Calculated properties

At the HISS level, an O vacancy with added 2 H near the interface of orthorhombic Hf0.5Zr0.5O2(100) on amorphous Al2O3 (0.7 Å into the amorphous Al2O3 from interface 1) (remark: one site in one model; a metastable level in HSE06; the passivant doesn't stay bonded at the defect; the same calculation in HSE06 missed its lab check) shows a transition level above valence band of orthorhombic Hf0.5Zr0.5O2 (+4/+3) of 4.84 eV and a transition level above valence band of orthorhombic Hf0.5Zr0.5O2 (+3/+2) of 1.58 eV. At the DFT-HSE06 level, an O vacancy with added 2 H near the interface of orthorhombic Hf0.5Zr0.5O2(100) on amorphous SiO2 (5.9 Å into the orthorhombic Hf0.5Zr0.5O2 from interface 1) (remark: one site in one model; a metastable level; this method missed its lab check) shows a transition level above valence band of orthorhombic Hf0.5Zr0.5O2 (+2/+1) of 4.73 eV and a transition level above valence band of orthorhombic Hf0.5Zr0.5O2 (+1/0) of 2.11 eV.